Simulation summary

Co2Mg3P2 [Cmcm] by DFT (r2SCAN) => electrons per atom (filled shells, Co 3d) 8.2, band centre from the Fermi level (filled shells, Co 3d) -1.84 eV, electrons per atom (filled shells, P 3p) 4.4, band centre from the Fermi level (filled shells, P 3p) -4.69 eV
Ga4ZnCo [Ibam] by DFT (r2SCAN) => electrons per atom (filled shells, Co 3d) 8.0, band centre from the Fermi level (filled shells, Co 3d) -2.06 eV, electrons per atom (filled shells, Zn 3d) 10, band centre from the Fermi level (filled shells, Zn 3d) -7.93 eV, electrons per atom (filled shells, Ga 4s) 1.2, band centre from the Fermi level (filled shells, Ga 4s) -6.67 eV